[DD-PBE0] an interstitial N2 molecule in amorphous In-Ga-Zn oxide (In:Ga:Zn = 2:1:3), at a site beside a void where it rests at charge 0 as an N2 molecule, with N bonded to no metal, and N bonded to Zn at 2.48 Å, Fermi level at the conduction band minimum, against N2 gas (remark: a learned potential made the glass; not checked against measurements; without dispersion; one site in one model): formation energy (charge 0) = 1.58 eV
[r2SCAN+rVV10] antipolar Pbca polymorph of HfO2 co-substituted with yttrium (6.25% of metal sites) and scandium (6.25% of metal sites) and compensated by oxygen vacancies (3.12% of oxygen sites), stress-free, one quasi-random Hf28Y2Sc2O62 cell (remark: not checked against measurements): calculated band gap (counting any defect levels) = 4.5 eV
[r2SCAN+rVV10] wurtzite Al0.75Sc0.25N with P on 8.33% of the anion sites, stress-free, one quasi-random Al36Sc12P4N44 cell: mean Born effective charge of Al (perpendicular to c) = 2.65 e, mean Born effective charge of Al (along c) = 2.70 e, mean Born effective charge of Sc (perpendicular to c) = 3.04 e, mean Born effective charge of Sc (along c) = 3.61 e, mean Born effective charge of N (perpendicular to c) = -2.80 e, mean Born effective charge of N (along c) = -2.94 e
[r2SCAN ΔSCF on r2SCAN+rVV10 geometries] clean RuAl(110), surface Ru atom (bonded to 6 Al and 4 Ru, and to Cl of the adsorbate; 0.1 Å above the adsorbate-free surface's top heavy atom; one of 2 alike) beside reacted SiH3Cl (split into SiH (on Ru), 2 × H (on Ru) and Cl (on Al and Ru)), coverage 1.00 per nm² (remark: its lab check passed, but had no case like this; other products may be lower): core-level Ru 3d5/2 binding-energy shift (relative to the substrate's own line) = 0.00 eV, initial-state part of the Ru 3d5/2 shift (relative to the substrate's own line) = 0.13 eV, final-state (screening) part of the Ru 3d5/2 shift (relative to the substrate's own line) = -0.13 eV
[transition-state theory on r2SCAN+rVV10] SiOCH model surface of methylated a-SiO2 (2.8 Si-CH3/nm², 1.4 OH/nm²), reaction O-H* + SiH4 → O-SiH3* + H2, 1.45 nm² cell, gas at 10 Pa (remark: this method missed its lab check on sticking probabilities; one patch of a glass that a learned potential made; the slab may have a lower form): log10 of the net rate per site in s⁻¹, ignoring competing reactions (150 °C) = -13.7, log10 of the net rate per site in s⁻¹, ignoring competing reactions (250 °C) = -10.7, log10 of the net rate per site in s⁻¹, ignoring competing reactions (350 °C) = -8.6, log10 of the net rate per site in s⁻¹, ignoring competing reactions (450 °C) = -7.2
[optB88-vdW//rev-vdW-DF2] SiH3SiH2* → SiH3* + SiH2* over Ni-terminated δ-Ni2Si (100) (b < a < c) (remark: not checked against measurements; a bond is so stretched that an adsorbate may be little more than its pieces): reaction energy (each species adsorbed separately) = -0.21 eV
[PBEsol ΔSCF on r2SCAN+rVV10 geometries] gaseous tetraethyltin (SnEt4), Sn atom (bonded to 4 C), isolated molecule (remark: its calibration, in a metal, may not carry over): core-level Sn 3d5/2 binding energy (from the vacuum level, calibrated to one measured line) = 490.71 eV
[r2SCAN with a full core hole] low-density amorphous InGaZnO4 (4.75 g/cm³), O atom (neighbours Zn at 2.00 Å (which has 4 O), In at 2.03 Å (6 O), In at 2.09 Å (5 O); 3.78 Å from the defect) at an O vacancy (charge 0; the missing O was bonded to 3 In; nearest metals In at 1.9 Å, In at 2.1 Å, In at 2.4 Å, Ga at 3.3 Å and Ga at 3.6 Å) (remark: such values missed their lab check; a learned potential made the glass): shift of the onset of the O K-edge absorption (relative to the same atom without the defect) = -0.50 eV, shift of the centroid of the O K-edge absorption (relative to the same atom without the defect) = 0.40 eV